Relaxed structures from a DFT study of an As vacancy near the interface of Al2O3 on cation-terminated In0.5Ga0.5As(001)

They can include metastable forms and reference structures, such as a clean host or a free molecule. Learned potentials proposed many of the starting structures, and made any amorphous part.

A periodic cell (Al116As95Ga56H4In56O196, net moment 1 μB), relaxed in HSE06:
523
Lattice="11.849 11.7451 0 -11.849 11.7451 0 0.4268 0.5867 31.418" pbc="T T T"
In -5.334 5.646 0.031
In -5.334 17.395 0.03
Ga -2.759 3.142 0.086
O -3.995 10.581 0.131
O 7.878 10.595 0.128
In -11.344 11.861 0.079
In 0.505 11.855 0.082
Ga -2.762 14.887 0.082
Ga 2.674 3.325 0.242
Ga 2.678 15.074 0.241
In -0.427 6.62 0.276
In -0.424 18.388 0.285
In -5.711 11.809 0.463
In 6.155 11.811 0.467
Ga -2.885 9.273 0.842
Ga 8.977 9.285 0.848
Ga -8.918 9.185 0.853
Ga 2.935 9.174 0.852
As 4.4 4.759 1.529
As 4.404 16.506 1.539
As -1.584 4.724 1.662
As -4.203 13.563 1.664
As 7.664 13.562 1.674
As -1.58 16.472 1.653
As -4.314 7.465 1.764
As 1.556 7.479 1.829
As -10.151 13.43 1.837
As 1.703 13.429 1.827
As -4.301 19.215 1.76
As -1.3 10.781 1.874
As 10.56 10.793 1.885
As 1.545 19.26 1.86
As 4.447 10.639 2.016
As -7.419 10.652 2.028
In 0.068 3.245 3.125
In -5.916 15.029 3.094
In 0.062 14.98 3.111
In 5.958 15.035 3.095
Ga 3.115 6.096 3.207
Ga -2.82 12.121 3.225
Ga 9.05 12.128 3.25
Ga 3.112 17.856 3.202
Ga -2.945 6.086 3.262
In -5.841 8.979 3.284
In 6.025 8.977 3.288
In 0.094 9.129 3.308
Ga -2.936 17.833 3.257
Ga -8.835 12.121 3.426
Ga 3.032 12.116 3.398
In 0.103 20.927 3.362
As -4.211 10.555 4.63
As 7.657 10.553 4.637
As 1.703 16.386 4.634
As -1.505 1.873 4.737
As -4.293 4.64 4.725
As 1.702 4.649 4.654
As -7.508 7.628 4.743
As -1.537 7.598 4.679
As 4.362 7.614 4.736
As -1.521 13.6 4.707
As 4.489 13.566 4.724
As -4.309 16.386 4.701
As -1.523 19.346 4.685
As 1.701 10.567 4.777
As -7.391 13.583 4.751
As -10.174 10.635 4.875
In 0.104 6.153 6.122
Ga -2.885 9.093 6.14
Ga 8.992 9.103 6.15
In -5.807 12.014 6.129
In 6.065 12.015 6.137
In 0.057 12.069 6.147
In 0.121 17.886 6.111
Ga -2.871 3.251 6.239
Ga 3.045 3.254 6.224
In -5.867 6.153 6.161
In 5.999 6.159 6.175
Ga 3.051 9.113 6.221
Ga -2.906 14.983 6.192
Ga 3.056 14.975 6.17
In 0.075 0.454 6.291
Ga -8.815 9.118 6.251
As -4.279 7.65 7.61
As 1.669 7.631 7.618
As 7.614 7.641 7.62
As -1.524 10.57 7.604
As 4.453 10.577 7.636
As 10.34 10.589 7.63
As -4.247 13.478 7.65
As 1.686 13.497 7.627
As -1.492 16.445 7.615
As 4.407 16.434 7.648
As -1.458 4.717 7.677
As 4.393 4.728 7.671
As -7.43 10.613 7.658
As 7.615 13.486 7.659
As 1.666 19.352 7.651
As 1.628 1.97 7.838
Ga -2.873 6.198 9.057
In -5.864 9.1 9.109
In 0.047 9.078 9.065
In 6.023 9.095 9.109
Ga -2.867 12.012 9.104
Ga 3.051 12.021 9.093
Ga 9 12.042 9.126
Ga -8.852 12.066 9.101
In -5.821 15.008 9.078
In 0.084 14.959 9.093
In 6.013 14.968 9.11
Ga -2.847 17.921 9.072
Ga 3.044 17.89 9.106
In 0.06 20.839 9.087
Ga 2.939 6.127 9.152
In 0.174 3.613 9.491
As -4.212 4.696 10.547
As 4.427 7.58 10.545
As 1.664 10.531 10.53
As -4.198 16.443 10.548
As -1.456 7.546 10.564
As -4.201 10.5 10.565
As -10.189 10.556 10.556
As 7.626 10.553 10.581
As -7.383 13.477 10.55
As -1.487 13.468 10.574
As 4.409 13.496 10.564
As 10.376 13.536 10.571
As 1.663 16.444 10.567
As 4.425 19.331 10.576
As -1.499 19.356 10.582
In 0.217 5.738 11.636
In 6.072 6.173 12.017
Ga -2.841 8.993 12.029
Ga 2.994 8.994 11.959
Ga 8.957 9.049 12.039
In -5.746 12.006 12.033
In 0.104 11.985 12.05
In 6.02 12.03 12.019
In 11.897 11.996 12.031
Ga -2.836 14.974 12.014
Ga 3.031 14.971 12.006
Ga 8.981 14.957 12.044
Ga 3.008 20.787 11.979
In -5.794 6.133 12.054
In 0.096 17.9 12.076
Ga -8.536 14.666 12.309
As 1.601 7.424 13.327
As 4.366 10.486 13.35
As -7.437 10.506 13.361
As 1.606 1.76 13.542
As -1.451 4.669 13.475
As 4.466 4.684 13.495
As -1.511 10.471 13.48
As 10.313 10.497 13.506
As -4.193 13.538 13.489
As 1.654 13.547 13.483
As 7.593 13.536 13.492
As -1.478 16.4 13.543
As 4.419 16.406 13.483
As -4.188 7.566 13.567
As -4.201 19.327 13.58
As 1.668 19.389 13.556
Ga -8.756 11.973 14.8
Ga 3.061 11.991 14.764
Ga 3.004 6.113 14.906
In -0.013 8.869 14.922
In -5.844 9.122 14.879
In 5.974 9.141 14.874
Ga -2.834 12.01 14.898
Ga 8.969 12.037 14.895
Ga 3.061 17.861 14.942
Ga -2.801 6.047 15.038
In -5.83 14.922 15.014
In 5.957 14.933 15.001
In 0.038 3.264 15.099
In 0.093 14.966 15.083
Ga -2.821 17.815 15.069
In -0.04 20.745 15.052
As 1.565 10.635 16.16
As -10.253 10.687 16.241
As 4.48 7.556 16.342
As -4.392 10.753 16.303
As 7.438 10.756 16.308
As -7.32 13.221 16.339
As 4.502 13.207 16.333
As 4.52 19.304 16.377
As 1.761 4.692 16.489
As -1.466 13.34 16.479
As 10.364 13.343 16.483
As -4.196 16.294 16.537
As 7.652 16.273 16.505
As 1.765 16.443 16.491
As -1.439 7.427 16.647
As -1.453 19.19 16.677
Ga 2.89 9.044 17.397
Ga 2.916 20.781 17.419
Ga -3.071 9.099 17.481
Ga 8.75 9.103 17.492
Ga 3.074 14.643 17.637
Ga -8.767 14.65 17.638
In -5.41 6.431 17.79
In 6.389 6.448 17.786
In 0.409 0.513 18.01
In 0.426 12.217 17.986
Ga -2.965 14.553 18.006
Ga 8.864 14.564 18.005
O 1.54 7.986 18.166
O 1.542 19.738 18.163
In 0.491 6.188 18.299
In -5.739 12.125 18.287
In 6.09 12.137 18.282
In 0.499 17.932 18.303
O -4.441 8.145 18.382
O 7.365 8.158 18.378
O 1.631 2.123 18.59
O 1.624 13.849 18.583
O -3.987 13.232 18.929
O 7.851 13.233 18.928
O -7.501 15.074 18.95
O 4.343 15.073 18.947
H -2.215 3.708 19.023
H -2.201 15.449 19.022
O -8.992 10.004 19.092
O 2.835 10.019 19.073
O -3.068 10.148 19.103
O 8.767 10.143 19.117
O 3.395 6.014 19.516
O 3.392 17.763 19.515
Al 1.383 8.98 19.591
O -7.474 12.44 19.6
O 4.361 12.445 19.601
Al 1.387 20.727 19.594
Al -4.592 9.283 19.747
O -6.08 10.252 19.666
O 5.747 10.251 19.67
O 0.743 4.624 19.759
Al 4.599 4.832 19.797
O -0.307 9.343 19.849
Al 7.234 9.289 19.751
O 0.743 16.36 19.757
Al 4.596 16.578 19.79
O -5.765 17.574 19.78
O 6.086 17.569 19.78
O -0.305 21.087 19.85
O -0.185 11.769 19.913
O 11.661 11.769 19.927
Al 1.182 2.96 20.076
Al -1.632 10.631 20.118
Al 10.214 10.63 20.125
Al -7.77 10.783 20.145
Al 4.061 10.787 20.137
Al 1.177 14.693 20.069
O -0.036 6.957 20.462
O -0.033 18.697 20.46
Al -7.437 13.989 20.58
Al 4.404 13.991 20.581
O -0.35 2.498 20.823
Al -3.802 13.22 20.752
Al 8.04 13.219 20.75
O -0.351 14.239 20.83
O 2.305 8.32 20.946
O -5.539 13.953 20.898
O 6.304 13.954 20.9
Al 3.129 6.809 20.996
Al 3.127 18.552 20.998
O 2.299 20.06 20.952
O 2.632 2.933 21.091
O -2.243 12.225 21.106
O 9.601 12.228 21.11
O 2.628 14.674 21.087
Al 0.487 5.514 21.243
O -4.622 8.199 21.184
O 7.226 8.203 21.187
Al 0.489 17.252 21.24
Al -5.62 6.705 21.349
Al -0.807 8.338 21.335
Al -0.803 20.08 21.336
Al 6.23 6.706 21.35
O -2.231 9.523 21.391
O -7.061 15.764 21.38
O 4.781 15.767 21.376
O -2.223 21.268 21.4
O -3.242 14.836 21.499
O 8.603 14.838 21.497
Al -0.389 12.573 21.605
Al 11.456 12.581 21.617
O -8.621 10.621 21.794
O 3.215 10.626 21.787
Al -1.519 3.28 21.943
O -4.464 11.937 21.927
O 7.38 11.935 21.927
Al -5.101 15.429 21.908
Al 6.745 15.43 21.909
O 2.15 5.66 21.987
O 4.586 6.925 21.979
Al -1.516 15.024 21.951
O 2.15 17.401 21.986
O 4.585 18.67 21.979
O -0.857 4.906 22.23
O -7.503 12.937 22.171
O 4.341 12.939 22.174
O -0.854 16.651 22.23
O -4.879 17.18 22.347
O 6.965 17.181 22.349
Al 3.101 4.084 22.437
O -10.568 12.668 22.381
O 1.277 12.67 22.382
Al 3.1 15.826 22.435
O -1.918 7.387 22.467
Al -3.321 8.545 22.485
O 0.375 9.039 22.522
Al 2.19 9.251 22.462
O -1.916 19.129 22.467
Al -3.318 20.29 22.486
O 0.376 20.783 22.525
Al 2.193 20.994 22.466
Al -5.825 12.836 22.616
Al 6.02 12.836 22.616
Al -2.827 11.491 22.8
Al 9.018 11.492 22.801
Al -8.943 12.109 22.815
Al 2.902 12.111 22.815
O -0.942 11.428 22.995
O 10.905 11.429 23.003
O -0.807 2.324 23.256
O -0.808 14.079 23.271
O -5.28 14.437 23.354
O 6.564 14.438 23.355
Al -1.534 6.028 23.488
Al -1.529 17.771 23.488
O 1.639 3.746 23.607
O 2.918 8.102 23.622
O 1.641 15.49 23.609
O 2.919 19.844 23.626
O 4.189 4.761 23.692
O -3.26 9.957 23.65
O 8.587 9.957 23.652
O 4.189 16.504 23.692
Al 1.067 2.06 23.782
Al 3.839 6.564 23.795
O -4.215 7.687 23.826
Al -0.007 10.22 23.804
Al 1.06 13.806 23.784
Al 3.841 18.306 23.797
O -4.213 19.43 23.826
Al -0.007 21.963 23.806
Al -4.534 5.985 24.035
O -2.959 12.895 23.956
O 8.886 12.899 23.954
Al -4.524 17.727 24.031
O 1.825 10.327 24.054
O 1.826 22.071 24.056
O -2.865 5.179 24.241
O -2.86 16.92 24.24
O -0.066 6.358 24.44
O -5.632 12.207 24.382
O 6.215 12.208 24.382
O -9.019 13.031 24.354
O 2.827 13.028 24.357
O -0.064 18.102 24.444
Al -4.464 13.515 24.59
Al 7.381 13.517 24.591
Al 1.215 5.108 24.724
O 5.3 6.814 24.739
Al 1.218 16.85 24.726
O 5.305 18.559 24.737
Al -1.508 13.442 24.923
Al 10.342 13.439 24.916
Al -3.641 8.945 25.086
Al 8.207 8.944 25.087
Al 2.432 8.976 25.084
Al 2.433 20.719 25.086
O 0.272 1.463 25.233
O 2.659 5.943 25.244
O -0.792 9.565 25.231
O 0.27 13.204 25.237
Al -6.784 16.431 25.244
Al 5.063 16.422 25.244
O -5.021 16.543 25.24
O 6.826 16.539 25.241
O 2.662 17.686 25.247
O -0.791 21.307 25.234
O -5.463 9.556 25.396
O 6.387 9.555 25.395
O -2.345 7.573 25.547
O -2.344 19.317 25.549
Al -3.287 4.152 25.72
Al -0.418 7.774 25.699
Al -3.286 15.897 25.724
Al -0.417 19.517 25.703
O -1.582 3.372 25.797
O -1.581 15.118 25.808
Al -6.423 8.167 25.89
Al 5.425 8.168 25.891
Al -5.731 11.239 25.868
Al 6.118 11.237 25.868
Al -8.124 13.229 25.88
Al 3.724 13.224 25.881
O -3.976 14.269 26.045
O 7.872 14.269 26.046
O -7.207 14.802 25.966
O 4.643 14.795 25.967
O 1.275 8.319 26.203
O 3.755 8.766 26.205
O 1.276 20.063 26.206
O 3.757 20.509 26.208
O 1.06 4.317 26.309
O -2.068 12.26 26.3
O 9.782 12.259 26.292
O 1.062 16.061 26.312
O -7.232 11.838 26.543
O 4.617 11.833 26.545
O -3.224 9.711 26.678
O 8.626 9.711 26.678
Al -1.531 10.517 26.691
Al 10.319 10.517 26.691
Al 0.771 1.062 26.837
Al 0.771 12.805 26.84
O 4.549 5.383 26.907
O 4.551 17.124 26.907
Al 2.642 5.12 27.014
Al 2.643 16.864 27.017
Al -0.398 3.677 27.098
O -0.687 6.583 27.055
Al -2.45 6.669 27.054
O -5.258 7.486 27.086
O 6.591 7.488 27.087
O 0.279 11.188 27.06
O -9.425 13.248 27.119
O 2.425 13.244 27.121
Al -0.395 15.421 27.104
O -0.686 18.329 27.061
Al -2.45 18.415 27.057
O 0.28 22.935 27.06
O -4.865 12.066 27.223
O 6.985 12.066 27.221
O -3.117 5.068 27.255
O -3.121 16.817 27.257
Al -3.361 13.056 27.388
Al 8.49 13.054 27.382
Al 2.63 8.109 27.588
Al 2.63 19.852 27.59
Al -6.981 15.434 27.734
Al 4.871 15.43 27.734
O -0.265 2.079 27.876
O -0.264 13.822 27.881
O 1.945 6.469 27.976
Al -4.192 8.859 28.023
Al 7.657 8.86 28.024
O 1.945 18.213 27.98
Al 5.612 6.356 28.131
Al 5.614 18.098 28.13
O 3.119 3.828 28.205
O -0.998 9.469 28.206
O 3.122 15.57 28.206
O -0.997 21.217 28.207
Al 0.287 6.222 28.447
O 4.189 7.583 28.405
O -5.761 9.717 28.445
O 6.088 9.723 28.441
Al -6.408 12.145 28.356
Al 5.445 12.139 28.358
O 4.188 19.325 28.407
O -2.964 7.486 28.463
O -6.918 13.867 28.473
O 4.934 13.863 28.475
O 8.755 14.446 28.525
O -3.106 14.45 28.526
O -5.585 16.392 28.483
O 6.269 16.387 28.481
Al 0.287 17.968 28.455
O -2.962 19.233 28.465
Al 0.401 10.416 28.607
Al 0.4 22.166 28.609
O -0.071 4.51 28.688
O 1.996 9.54 28.679
Al -3.847 16.001 28.725
Al 8.008 15.996 28.724
O -0.07 16.255 28.693
O 1.995 21.286 28.679
Al -8.747 13.719 28.753
Al 3.104 13.716 28.755
O -2.585 12.102 28.862
O 9.268 12.097 28.85
O -8.11 11.921 29.138
O 3.741 11.919 29.141
Al 10.638 13.131 29.246
Al -1.205 13.123 29.251
Al -6.631 8.579 29.428
Al 5.22 8.583 29.424
Al -1.836 8.494 29.45
O -3.377 9.537 29.493
O 8.47 9.537 29.496
Al -1.835 20.243 29.452
O -0.379 7.207 29.679
O -0.041 11.76 29.728
O -0.378 18.954 29.687
O -0.046 23.512 29.728
O -5.657 7.123 29.758
O 6.193 7.128 29.758
Al -8.792 10.491 29.753
Al 3.056 10.49 29.756
Al -3.766 11.185 29.784
Al 8.092 11.186 29.783
O -5.321 12.05 29.84
O 6.536 12.051 29.843
O 1.74 2.141 29.917
O 1.742 13.885 29.919
Al 0.656 3.545 30.022
Al 0.659 15.289 30.026
O -3.533 4.768 30.447
O -3.535 16.518 30.446
O -0.946 2.687 30.559
O -7.646 9.395 30.583
O 4.204 9.395 30.579
O -0.946 14.429 30.56
H -7.702 15.011 30.691
H 4.157 15.025 30.692
O 1.501 4.653 31.074
O 1.505 16.399 31.074
O -1.405 8.8 31.181
O -9.679 10.794 31.238
O 2.172 10.789 31.243
O -1.395 20.563 31.18
